Relaxed structures from a DFT study of the gas-phase ligand exchange Al(N(CH3)2)3 + Si2H6 → AlH(N(CH3)2)2 + CH3N(CH3)SiH2SiH3

They can include metastable forms and fragments. Learned potentials proposed many of the starting structures.

The products' complex (1 Al, 6 C, 24 H, 3 N and 2 Si atoms, singlet), relaxed in ωB97X-D3(BJ):
36
pbc="F F F"
Al -0.094 0.579 -0.803
C -1.323 -0.59 1.534
H -1.712 0.407 1.785
H -1.94 -1.357 2.034
H -0.292 -0.668 1.904
N -1.342 -0.764 0.067
C -2.705 -0.521 -0.453
H -3.438 -1.184 0.035
H -2.722 -0.696 -1.537
H -2.982 0.528 -0.266
C 2.213 -0.613 -1.801
H 2.966 -1.412 -1.662
H 1.512 -0.945 -2.582
H 2.75 0.275 -2.191
N 1.502 -0.336 -0.556
C 2.443 0.114 0.459
H 1.948 0.234 1.434
H 2.919 1.083 0.205
H 3.259 -0.621 0.601
C -1.192 3.178 -0.648
H -0.614 4.115 -0.79
H -1.51 2.833 -1.645
H -2.106 3.452 -0.079
N -0.414 2.156 0.025
C 0.038 2.609 1.319
H 0.689 3.505 1.246
H -0.808 2.888 1.984
H 0.617 1.833 1.84
Si 1.213 -3.017 0.651
H 2.382 -3.043 -0.256
H 1.021 -4.414 1.148
H 1.472 -2.189 1.853
Si -0.723 -2.377 -0.446
H -1.868 -3.3 -0.176
H -0.553 -2.288 -1.915
H -0.606 0.547 -2.317
